- Si dangling bond backed by Si_2O, with added OH, in the interface region of SiO2 on a Si(001) substrate, 1.3 Å from interface 1 on the Si side: r²SCAN (remark: one site in one model; shallow levels aren't counted; a lower structure may be missing; its depth differs with its charge) single stable charge state over the full range of EF in the Si gap 0.00 e
- Si dangling bond backed by Si_2O, with added NH2, in the interface region of Al2O3 on a Si(001) substrate, bottom interface Si(001)/Al2O3, no. 2, 0.6 Å on the Si side: HISS (remark: one site in one model; shallow levels aren't counted; a lower structure may be missing; the passivant also bonds to other atoms) single stable charge state over the full range of EF in the Si gap 0.00 e
- Si4O5N2 on Si(001), Si dangling bond (backed by three Si, a model of the Pb1 centre) with Sb in place of the Si near the interface, 1.1 Å into the Si from interface 2: HISS (remark: one site in one model; shallow levels aren't counted) single stable charge state over the full range of EF in the Si gap 0.00 e
- O interstitial near the Si(001) interface with HfO2, 7.8 Å into the Si from interface 2, the lower (001) face of Si against HfO2, bonded to 2 Si at charge 0: r²SCAN (remark: one site in one model; shallow levels aren't counted) single stable charge state over the full range of EF in the Si gap 0.00 e
- DB_Si (Si2O back-bond configuration) with added F near the HfSiO4/Si(001) interface, bottom interface Si(001)/HfSiO4, no. 2, 0.6 Å on the Si side: HISS (remark: one site in one model; shallow levels aren't counted; a lower structure may be missing) single stable charge state over the full range of EF in the Si gap 0.00 e